Calculated properties

Compound; Case; Method; Remark; Standard deviation among samples of the sum E_f(most stable site) + long-range Em, charge +1 [eV]
H at an interstitial site in amorphous InGaZnO4 formed by cooling at 3 K/ps; EF at the CBM, referenced to ½H2; DD-PBE0; "a learned potential made the glass; the activation energy is too high, to judge by measurements"; 0.07